Calculated properties

amorphous InGaZnO4 of low density (5.24 g/cm³), O atom (bonded to 2 Ga and 1 Zn; 3.91 Å from the defect) at interstitial H (charge +1; as a hydroxyl; nearest metals Zn at 2.5 Å, In at 2.7 Å, Ga at 3.2 Å, Ga at 3.4 Å and Zn at 3.5 Å) by r²SCAN (remark: not checked against measurements; a learned potential made the glass; without the cell's charged background, about 0.2 eV higher per unit of positive charge; with the core hole its sign may differ) => ΔE<sub>B</sub>(O 1s, initial state) with respect to the pristine-film O average 0.45 eV, O 1s binding energy shift in the initial-state approximation, relative to the same atom without the defect 0.49 eV